Calculated properties

| Crystal | Space group | Functional | Remark | Result | experiment |
|---|---|---|---|---|---|
| Li2BiSbO6 | #146 | DFT-PBE | - | ρ_calc 5.871 g cm⁻³; average nearest-neighbour interatomic distance 2.049 Å; unit-cell parameter a 5.410 Å; lattice parameter c 14.75 Å; mean nearest-neighbour (NN) distance of bismuth for a coordination number of 6 2.145 Å; mean nearest-neighbour (NN) distance of antimony for a coordination number of 6 2.029 Å | - |
| TiAl2GaO6 | #146 | DFT-PBEsol | - | ρ_calc 4.731 g cm⁻³; average nearest-neighbour interatomic distance 1.904 Å; unit-cell parameter a 4.937 Å; lattice parameter c 13.35 Å; mean nearest-neighbour (NN) distance of aluminum for a coordination number of 6 1.935 Å; mean nearest-neighbour (NN) distance of gallium for a coordination number of 6 2.015 Å | - |
| Ga2Al2AsP3 | #42 | DFT-PBEsol | - | ρ_calc 3.591 g cm⁻³; average nearest-neighbour interatomic distance 2.372 Å; unit-cell parameter a 7.790 Å; unit cell dimension b 7.793 Å; lattice parameter c 11.01 Å; mean nearest-neighbour (NN) distance of phosphorus for a coordination number of 4 2.368 Å | - |
| Cs2AgInCl2F4 | #139 | DFT-r2SCAN | - | ρ_calc 4.586 g cm⁻³; average nearest-neighbour interatomic distance 2.451 Å; unit-cell parameter a 6.788 Å; lattice parameter c 9.987 Å; mean nearest-neighbour (NN) distance of chlorine for a coordination number of 2 2.497 Å; mean nearest-neighbour (NN) distance of fluorine for a coordination number of 2 2.400 Å | - |
| Bi2Sb2TeS5 | #8 | PBE+D3(BJ) | - | ρ_calc 6.064 g cm⁻³; average nearest-neighbour interatomic distance 2.757 Å; unit-cell parameter a 18.85 Å; unit cell dimension b 4.010 Å; lattice parameter c 6.932 Å; β angle of the conventional unit cell 97.25 degrees | - |
| Nb4Zn2AgAl6Si3 | #25 | DFT-PBEsol | - | ρ_calc 5.801 g cm⁻³; average nearest-neighbour interatomic distance 2.624 Å; unit-cell parameter a 3.705 Å; unit cell dimension b 7.572 Å; lattice parameter c 8.739 Å; mean nearest-neighbour (NN) distance of zinc for a coordination number of 12 2.775 Å | - |
| Li4TaNb3O12 | #146 | DFT-PBEsol | - | ρ_calc 5.369 g cm⁻³; average nearest-neighbour interatomic distance 1.924 Å; unit-cell parameter a 5.135 Å; lattice parameter c 27.61 Å; mean nearest-neighbour (NN) distance of niobium for a coordination number of 6 1.994 Å; mean nearest-neighbour (NN) distance of tantalum for a coordination number of 6 1.997 Å | - |
| BaPbSr2Hf4O12 | #123 | DFT-r2SCAN | - | ρ_calc 8.444 g cm⁻³; average nearest-neighbour interatomic distance 2.226 Å; unit-cell parameter a 5.830 Å; lattice parameter c 8.249 Å; mean nearest-neighbour (NN) distance of barium for a coordination number of 12 2.938 Å; mean nearest-neighbour (NN) distance of lead for a coordination number of 12 2.939 Å | - |
| Mg2InSn | #65 | DFT-PBE | - | ρ_calc 4.907 g cm⁻³; average nearest-neighbour interatomic distance 3.197 Å; unit-cell parameter a 6.663 Å; unit cell dimension b 8.708 Å; lattice parameter c 3.291 Å; mean nearest-neighbour (NN) distance of indium for a coordination number of 12 3.235 Å | - |
| AlGa2PAs2 | #1 | DFT-PBEsol | - | ρ_calc 4.393 g cm⁻³; average nearest-neighbour interatomic distance 2.403 Å; unit-cell parameter a 6.851 Å; unit cell dimension b 6.851 Å; lattice parameter c 9.688 Å; mean nearest-neighbour (NN) distance of gallium for a coordination number of 4 2.421 Å | - |
| Mn2TiO4 spinel | #227 | DFT-PBEsol | not the ground state | ρ_calc 4.669 g cm⁻³; average nearest-neighbour interatomic distance 1.940 Å; unit-cell parameter a 8.577 Å; mean nearest-neighbour (NN) distance of manganese for a coordination number of 6 2.143 Å | density = 4.49 g/cm³ (β, cubic spinel, X-ray density), a = 8.69 Å (H1_1 (spinel type), diffraction) |
| Pb4TeS3 | #221 | DFT-PBEsol | - | ρ_calc 7.867 g cm⁻³; average nearest-neighbour interatomic distance 3.028 Å; unit-cell parameter a 6.057 Å; mean nearest-neighbour (NN) distance of sulfur for a coordination number of 6 3.028 Å; mean nearest-neighbour (NN) distance of tellurium for a coordination number of 6 3.028 Å | - |
| Sc6GaB2Al3N12 | #157 | DFT-PBEsol | - | ρ_calc 3.663 g cm⁻³; average nearest-neighbour interatomic distance 1.864 Å; unit-cell parameter a 5.566 Å; lattice parameter c 10.31 Å; mean nearest-neighbour (NN) distance of gallium for a coordination number of 4 2.127 Å; mean nearest-neighbour (NN) distance of boron for a coordination number of 4 1.732 Å | - |
| HfSnO4 | #14 | DFT-PBEsol | - | ρ_calc 8.087 g cm⁻³; average nearest-neighbour interatomic distance 2.065 Å; unit-cell parameter a 5.786 Å; unit cell dimension b 4.799 Å; lattice parameter c 5.768 Å; β angle of the conventional unit cell 112.2 degrees | - |
| Pt2CoNiCu4Al8 | #42 | DFT-PBE | - | ρ_calc 7.585 g cm⁻³; average nearest-neighbour interatomic distance 2.552 Å; unit-cell parameter a 6.426 Å; unit cell dimension b 8.171 Å; lattice parameter c 16.31 Å; mean nearest-neighbour (NN) distance of nickel for a coordination number of 14 2.752 Å | - |
| In2GaBAl4N8 | #8 | DFT-PBEsol | - | ρ_calc 4.963 g cm⁻³; average nearest-neighbour interatomic distance 1.826 Å; unit-cell parameter a 10.24 Å; unit cell dimension b 6.299 Å; lattice parameter c 7.495 Å; β angle of the conventional unit cell 132.8 degrees | - |
| CaCdF4 | #123 | DFT-PBE | - | ρ_calc 4.565 g cm⁻³; average nearest-neighbour interatomic distance 2.380 Å; mean nearest-neighbour (NN) distance of calcium for a coordination number of 8 2.380 Å; mean nearest-neighbour (NN) distance of cadmium for a coordination number of 8 2.382 Å | - |
| InHClF | #47 | DFT-PBE | - | ρ_calc 3.465 g cm⁻³; average nearest-neighbour interatomic distance 2.107 Å; mean nearest-neighbour (NN) distance of fluorine for a coordination number of 2 2.135 Å; mean nearest-neighbour (NN) distance of chlorine for a coordination number of 2 2.557 Å | - |
| Ag2Bi2TeSCl4 | #38 | DFT-PBEsol | - | ρ_calc 6.091 g cm⁻³; average nearest-neighbour interatomic distance 2.671 Å; unit-cell parameter a 8.714 Å; unit cell dimension b 4.100 Å; lattice parameter c 14.27 Å; mean nearest-neighbour (NN) distance of sulfur for a coordination number of 4 2.545 Å | - |
| CoPdPt2Ge2Si2 | #107 | DFT-PBEsol | - | ρ_calc 11.12 g cm⁻³; average nearest-neighbour interatomic distance 2.413 Å; unit-cell parameter a 4.779 Å; lattice parameter c 9.899 Å; mean nearest-neighbour (NN) distance of palladium for a coordination number of 6 2.536 Å; mean nearest-neighbour (NN) distance of cobalt for a coordination number of 6 2.466 Å | - |
| Fe3NiSb3As5 | #6 | DFT-PBE | - | ρ_calc 7.645 g cm⁻³; average nearest-neighbour interatomic distance 2.412 Å; unit-cell parameter a 5.441 Å; unit cell dimension b 3.114 Å; lattice parameter c 12.39 Å; β angle of the conventional unit cell 90.77 degrees | - |
| B4Sb3P | #215 | DFT-PBEsol | - | ρ_calc 5.659 g cm⁻³; average nearest-neighbour interatomic distance 2.106 Å; unit-cell parameter a 5.052 Å; mean nearest-neighbour (NN) distance of phosphorus for a coordination number of 4 2.020 Å; mean nearest-neighbour (NN) distance of antimony for a coordination number of 4 2.249 Å | - |
| Na2ZnHgH6 | Fm-3m | DFT-PBEsol | - | ρ_calc 4.826 g cm⁻³; average nearest-neighbour interatomic distance 1.993 Å; unit-cell parameter a 7.593 Å; mean nearest-neighbour (NN) distance of zinc for a coordination number of 6 1.794 Å; mean nearest-neighbour (NN) distance of mercury for a coordination number of 6 2.003 Å | - |
| InAl5N6 | #146 | DFT-PBEsol | - | ρ_calc 4.125 g cm⁻³; average nearest-neighbour interatomic distance 1.912 Å; unit-cell parameter a 5.510 Å; lattice parameter c 15.33 Å; mean nearest-neighbour (NN) distance of aluminum for a coordination number of 4 1.907 Å | - |